When a C atom (in a molecule with no bond to the surface; bonded to 2 H and 2 C; one of 2 alike) of intact adsorbed Ru(EtCp)2 on pristine NiAl(110) (at a coverage of 1.08/nm²) is calculated with RPBE ΔSCF on r²SCAN+rVV10 geometries (remark: not checked against measurements; the hole is probably overscreened in this small cell), the core-level C 1s binding-energy shift (relative to C bonded to 2 H and 2 C in gaseous Ru(EtCp)2, after adding the adsorbate-free surface's work function) is -0.40 eV. When a single Mo adatom on a single pseudomorphic layer of Ir on Rh(111) is calculated with RPBE (remark: not checked against measurements; the added element's arrangement is assumed), the adatom migration barrier for hopping in the most favourable direction is 0.520 eV. We ran LAK with a full core hole on r²SCAN geometries on an O atom (neighbours Zn at 1.82 Å (which has 3 O), Zn at 1.90 Å (4 O), In at 2.14 Å (5 O)) in InGaZnO4 in a low-density amorphous state at 5.53 g/cm³ (sample 2, generated by quenching, no defect introduced, smeared by 1 eV, energy axis anchored to the peak position measured for ZnO) (remark: such values missed their lab check; a learned potential made the glass) and found that its onset energy of the oxygen K-edge NEXAFS spectrum at the 0.25 Mb level is 531.41 eV, its O K-edge XAS centroid (528–548 eV) is 538.56 eV, its O K-edge XANES peak energy (peak 1 of 3) is 532.9 eV, its position of the 2nd of 3 oxygen K-edge absorption peaks is 536.6 eV and its hν at O K-edge XAS peak 3 of 3 is 543.4 eV. When the gas-phase reaction CH3CH2OH + Si(OCH3)(OSiH3)3 → CH3OH + Si(OSiH3)3(OCH2CH3) (second reactant: a molecular model of a methoxy group; surface modeled: silica) is calculated with PBE0-D3(BJ)//ωB97X-D3(BJ) (remark: not checked against measurements), the enthalpic barrier at 298 K from infinitely separated reactants along the singlet reaction path is 63.7 kJ mol⁻¹. When interstitial Fe at the 30° Shockley partial in Si (Fd-3m, #227) (Burgers vector 1/6⟨112⟩, line along ⟨110⟩, glide plane (111), core structure: glide set, with its core atoms paired along the line, one defect per 15.4 Å of line) is calculated with dielectric-dependent r²SCAN hybrid on r²SCAN geometries (remark: the same calculation in r2SCAN missed its lab check; for the charge and state that HSE06 prefers), the Eb to the dislocation (q = +1, Eb > 0 attractive) is 0.13 eV. When interstitial carbon at the commensurate Ru(0001)/NiAl(110) interface (energetically preferred interstitial position, 0.93 nm² per solute atom, surface-cell ratio 8:15, rotation angle 30°, -0.2% and -2.2% strain applied to Ru) is calculated with r2SCAN (remark: not checked against measurements; an idealized interface, with no sites tried inside the Ru), the ΔE for moving the solute from an interstitial site in bulk NiAl to the segregation site (negative = downhill) is -2.37 eV. We ran r2SCAN on interstitial Pt in wurtzite GaN (P63mc) (net spin 0 μB at charge +2 and 1 μB at charge +1) (remark: such barriers missed their lab check, and real ones can be far lower) and found that its classical thermal barrier for hole capture from the 1D configuration-coordinate model, starting charge state +1 is 0.28 eV and its Marcus barrier for valence-band hole capture by the +1 charge state is 0.11 eV. When the gas-phase ion-pair formation e⁻ + BMe2I → BMe2⁺ + I⁻ + e⁻ is calculated with CCSD(T)//ωB97X-D3(BJ) (remark: not checked against measurements), the 0 K thermochemical threshold energy is 6.79 eV. When AlMe3 adsorbed on α-cristobalite SiO2(101) with 4.9 NH2 per nm² (coverage 0.61 × 10¹⁴ cm⁻², molecular state) is calculated with rev-vdW-DF2//r²SCAN+rVV10 (remark: not checked against measurements; counts from the monomer, though the vapour can be largely dimers; the surface is metastable, as it has a lower form), the energy of adsorption, negative when adsorption is favorable is -1.36 eV. We ran r²SCAN on r²SCAN+rVV10 geometries on a surface Si atom (bonded to Si and 2 Ge, and to Mo of the adsorbate; 0.1 Å below the adsorbate-free surface's top heavy atom) beside the adsorbed product of the step Si-H* + MoO2Cl2 → Si-MoO2Cl* + HCl on Si0.5Ge0.5(100)-(2×1), with one H on each dimer atom (coverage 0.82 per nm²) (remark: one random arrangement of the alloy; the product may have lower forms) and found that its Si Bader charge (ground state) is 0.07 e and its Bader charge of Si with the core hole (hole charge included) is -0.90 e. When the Si-O bond-breaking step in wet etching of low-k SiCOH (modeled by the Si(OSiH3)2(CH3)-OSiH3 cluster) by H2SO4 in water (extra explicit H2O: 3, etchant: 1 mol/L, preassociated, mechanism: associative) is calculated with LC-ωPBE-D3(BJ)/SMD//B3LYP-D4 (remark: this method missed its lab check), the Gibbs energy change ΔG for forming the prereaction complex from the separated reactants at 25 °C is 33.0 kJ mol⁻¹, the relative Gibbs energy of TS1 (Si-O bond forming and H transfer, 25 °C, separated reactants taken as zero) is 82.5 kJ mol⁻¹, the free energy of the adduct intermediate relative to the isolated reactants at 25 °C is 76.2 kJ mol⁻¹, the relative Gibbs energy of TS2 (Si-O cleavage and H transfer, 25 °C, separated reactants = 0) is 80.3 kJ mol⁻¹ and the ΔG of the product complex vs. separated reactants (25 °C) is 32.2 kJ mol⁻¹. When the reaction 3 Ir(CH2CHCH2)(CO)3(g) + 15 SiH2I2(g) → Ir3Si5(s) + 10 SiHI3(g) + 3 CH3CHCH2(g) + 9 CO(g) + 17/2 H2(g) is calculated with rev-vdW-DF2 (remark: this method missed its lab check, putting depositions too far uphill), the reaction energy (electronic) is -1.79 eV, the ΔG_rxn (200 °C, each gas at 1 bar) is -9.26 eV, the ΔG_rxn (300 °C, each gas at 1 bar) is -10.70 eV and the ΔG_rxn (400 °C, each gas at 1 bar) is -12.15 eV.